First-principles data

According to DFT (r2SCAN), PtMgBa [Pnma, #62] has a V/N of 26.8 Å³/atom.
According to LDA, the HfN electrode on 2.1-nm-thick HfO2 and 0.5-nm-thick SiO2 with a capping plane containing 1 Sc and an oxygen plane containing 1 C and 2 N has a threshold voltage Vth of 0.283 V, a log₁₀(J_gate) of -3.99 A/cm², a channel charge density of 7.18 10¹²/cm², a Φm,eff of 4.48 eV and an ideal work of adhesion of 7.55 J/m^2.
At the DFT (r2SCAN) level, a (100) slab of zircon-type neodymium orthovanadate (remark: 4f levels left out) shows an ionisation energy of 7.39 eV.
At the r²SCAN+rVV10 level, potassium tetrasilicate [C2, #5] shows a computed band gap Eg of 5.15 eV.
According to DFT (r2SCAN), Ni2LaSi2 [I4/mmm, #139] has a V/N of 16.2 Å³/atom.
According to DFT (r2SCAN), tantalum monoarsenide [I4_1md, #109] has a ΔEf of -0.64 eV atom⁻¹.
At the r²SCAN+rVV10 level, the (10-11) surface of Li2PbCl6 [P-31m] (atoms: as cut) shows a VBM depth below vacuum (semi-local functional) of 8.03 eV and a semilocal EA of 6.99 eV.
According to HSE06+D3, Zn2ZrTiN4 [Pc] has a ΔEf of -1.03 eV atom⁻¹.